Simulation summary

CaSiGe (R3m), (11-20) surface, 11.7 Å film / DFT (r2SCAN) / mean distance to the nearest neighbour 2.606 Å / distance between the film's outermost nuclei 10.07 Å / shortest distance between two atoms 2.361 Å
TiSnS4 (P2/m), sheet, 2 layers / PBE+D3(BJ) / cleavage energy 0.42 J/m2